First-principles data

## Ni5CoFe6 (P2/m)
DFT-PBEsol results
shortest distance from Fe to its first shell of neighbours: 2.465 Å
longest distance from Fe to its first shell of neighbours: 2.497 Å

## Fe4Mn (C2/m)
DFT-PBEsol results
shortest distance from Fe to its first shell of neighbours: 2.408 Å
longest distance from Fe to its first shell of neighbours: 2.441 Å

## C5FeO5 (C2/c)
HSE06+D3 results
shortest distance from Fe to its first shell of neighbours: 1.783 Å
longest distance from Fe to its first shell of neighbours: 1.799 Å

## FePt2Pd6 (C2/m)
DFT-PBEsol results
shortest distance from Fe to its first shell of neighbours: 2.684 Å
longest distance from Fe to its first shell of neighbours: 2.726 Å